| Formula | Symmetry | Method | ΔE(VB1–VB2) [eV] |
|---|---|---|---|
| Hg2Rb3F7 | I4/mmm, No. 139 | DFT-r2SCAN | 0.00 |
| RbGeP | Cm, No. 8 | r2SCAN+rVV10 | 0.48 |
| Al2WO6 | P-31m | DFT-r2SCAN | 0.43 |
| AgPb2BrCl4 | C2/m | r2SCAN+rVV10 | 0.00 |
| K6MgO4 | P63mc | DFT-r2SCAN | 0.08 |
| CaZnSnO4 | Imma | DFT-r2SCAN | 0.20 |
| In3AsSe2S | Pmn21 | r2SCAN+rVV10 | 0.04 |
| C6H4Cl2N2O | C2/c | r2SCAN+rVV10 | 0.00 |
| GeBr4 | P21/c | r2SCAN+rVV10 | 0.00 |
| HgK2TeSe | P21/m, No. 11 | r2SCAN+rVV10 | 0.16 |
| CsRb3K2F6 | C2/m | DFT-r2SCAN | 0.00 |
| HoLa2Na3Se6 | C2/m, No. 12 | r2SCAN+rVV10 | 0.00 |
| SrSbF5 | Pbcm, No. 57 | DFT-r2SCAN | 0.00 |
| MoSmO4Br | P-1, No. 2 | DFT-r2SCAN | 0.60 |
| BiMg2O6P | Pnma, No. 62 | DFT-r2SCAN | 0.00 |
| TaTi2La2RbO10 | P4mm, No. 99 | DFT-r2SCAN | 0.00 |